First-principles data

Compound & System & Theory & Remark & Result \\
\hline
CpMo(CO)3H/purge/CH$_3$CH$_2$OH/purge recipe for thermal ALD of Mo on Mo(110) & doses: 10 Pa for 2 s then 100 Pa for 10 s, with 5 s purges & a mean-field microkinetic model on RPBE//rev-vdW-DF2 (worse than guessing on published processes) & this model missed its lab check; the model has no sink for the precursor's carbon, so any that stays limits growth; no growth of Mo, with solid C favoured; that may be false, as this functional puts deposition too far uphill; not yet steady & net number of Mo atoms deposited per unit area per cycle at 100 °C 0.0075 atoms/nm² \\
gas-phase ligand exchange between Nb(CH$_3$O)$_5$ and Al(CH$_3$)$_3$ to form Nb(CH$_3$O)$_4$(CH$_3$) and Al(CH$_3$O)(CH$_3$)$_2$ & - & collision-limit rate theory on PBE0-D3(BJ)//ωB97X-D3(BJ) & not checked against measurements; no saddle was found, and the real rate may be far lower; the pair may be trapped as a complex & log10 of an upper limit on the rate constant (cm³ molecule⁻¹ s⁻¹) at 100 °C in the high-pressure limit -9.5; log10 of an upper limit on the rate constant (cm³ molecule⁻¹ s⁻¹) at 200 °C in the high-pressure limit -9.5; log10 of an upper limit on the rate constant (cm³ molecule⁻¹ s⁻¹) at 300 °C in the high-pressure limit -9.5; log10 of an upper limit on the rate constant (cm³ molecule⁻¹ s⁻¹) at 400 °C in the high-pressure limit -9.4 \\
amorphous InGaZnO_x (In/Ga/Zn molar ratio 2/1/1) & O atom (bonded to 2 In and 2 Ga at 1.92 to 2.19 Å), sample 2, generated by quenching, no defect introduced & LAK on r2SCAN geometries & such values missed their lab check; a learned potential made the glass & ¹⁷O quadrupole coupling constant (C_Q) -2.47 MHz \\
SiCl2I adsorbed on Si-terminated ZrSi2(021) (axes c < a < b) & - & optB88-vdW//rev-vdW-DF2 & the same calculation in rev-vdW-DF2 missed its lab check & formation energy w.r.t. HCl(g) + SiH$_4$(g) + HI(g) + H$_2$(g) -3.59 eV \\
an adlayer of NO on N-terminated ε-TaN(10-11) & 1.12 nm² cell & rev-vdW-DF2 & the surface itself rearranges & work function at a coverage of 5.4 per nm² 6.11 eV; q$_{Bader}$ per adsorbate (average, 5.4 nm⁻²) -1.41 e \\
α-SiO$_2$(0001) (quartz) bearing 9.7 geminal Si-OH groups per nm² & ordered monolayer of the silanetriol C6H8O3Si (O-H* + R-Si(OH)3 → O-Si(OH)2R* + H2O, R = phenyl), coverage 4.87 molecules nm⁻², 2 per surface cell & rev-vdW-DF2 & this kind of calculation missed its lab check; such tilts were far too large; the silanes aren't cross-linked; includes a rearrangement of the surface & average tail tilt angle from the surface normal 14 ° \\
the aqueous cleavage of the Si-Cl bond of SiH3-Cl by water & 3 further explicit waters, in pure water, associative path & PBE0-D3(BJ)/SMD//B3LYP-D4 & this method missed its lab check & Gibbs free energy of association of the separated reactants into the reactant complex at 25 °C 18.7 kJ mol⁻¹; Gibbs energy of the addition intermediate at 25 °C measured from the isolated reactants 13.2 kJ mol⁻¹; Gibbs free energy of TS2 (Si–Cl bond cleavage with H transfer) relative to the separated reactants at 25 °C 17.8 kJ mol⁻¹; free energy of the product complex with respect to the isolated reactants at 25 °C -8.9 kJ mol⁻¹ \\
N substituting for O in a stack of amorphous HfO$_2$ sandwiched between Ti$_3$AlC(001) electrodes & in a-HfO$_2$, 8.8 Å from the outermost atomic plane of the electrode at interface 1, coordinated by 3 Hf, 7.2×10¹³ cm⁻² & LAK & one site in one model; includes a wider rearrangement of the stack; not checked against measurements & formation energy with the electron reservoir at the electrode Fermi level and N$_2$ and O$_2$ molecules as the atomic reservoirs 2.96 eV \\